When the neutral Ti vacancy (VTi) in HfTiMoCo [F-43m, No. 216] (32-atom cell, from the pure elements) is calculated with r2SCAN (remark: doubtful: the cells may be in different spin or electronic states, so their differences needn't come from the stated change), the formation energy is 4.33 eV.
When the neutral Rh vacancy (VRh) (site 1 of 5) in Rh14CuAl [P4/mmm, No. 123] (32-atom cell, from the pure elements) is calculated with HSE06 (remark: doubtful: it includes the strain energy of another functional's geometry), the formation energy is 2.06 eV.
We ran r2SCAN+rVV10 on a neutral Se-on-Sn antisite defect (SeSn) in Sn2PtSe6 [P-31m, No. 162] (27-atom cell, from the pure elements) and found that its formation energy is 2.04 eV.
We ran r2SCAN on a neutral Ga vacancy in SrGa2Al6 [P4/mmm] (36-atom cell, from the pure elements) (remark: doubtful) and found that its formation energy is 0.78 eV.
We ran PET-MAD-S 1.6 (machine-learned potential) on a neutral Zn-on-Y antisite defect (ZnY) in Mg3Y3IrZn2 [P31m, No. 157] (27-atom cell, from the pure elements) and found that its formation energy is 1.48 eV.
We ran r2SCAN+SOC on a neutral Nb interstitial in Nb4InSiC2 [P-6m2] (32-atom cell, from the pure elements) (remark: doubtful: it includes the strain energy of another functional's geometry) and found that its formation energy is 1.57 eV.
When the neutral Se vacancy (VSe) (site 2 of 2) in Ba2SiSSe3 [P2_1/m, No. 11] (28-atom cell, from the pure elements) is calculated with r2SCAN, the formation energy is 2.64 eV.
We ran MACE-MPA-0 (machine-learned potential) on the neutral S vacancy (VS) (5-fold site) in Sn4S5 [I4/m, No. 87] (36-atom cell, S-rich) and found that its formation energy is 0.59 eV.
When a neutral W-on-Mo antisite defect (WMo) (site 2 of 2) in NbWMo2Se8 [Cm, No. 8] (24-atom cell, from the pure elements) is calculated with SOGGA (remark: doubtful: it includes the strain energy of another functional's geometry), the formation energy is 0.39 eV.
When the neutral As vacancy (VAs) (site 8 of 8) in Ga3Al5As8 [Pm, No. 6] (32-atom cell, from the pure elements) is calculated with r2SCAN, the formation energy is 4.07 eV.
We ran MS0 on the neutral Ca vacancy (VCa) (next to 3 Ca, 1 Mg and 12 Pd) in Ca3MgPd8 [P1, No. 1] (36-atom cell, from the pure elements) (remark: doubtful: it includes the strain energy of another functional's geometry) and found that its formation energy is 2.25 eV.
When a neutral Mo-on-Sn antisite defect (MoSn) (3-fold site) in MoSn3S4Te4 [Cm, No. 8] (24-atom cell, from the pure elements) is calculated with AM05 (remark: doubtful: it includes the strain energy of another functional's geometry), the formation energy is -0.66 eV.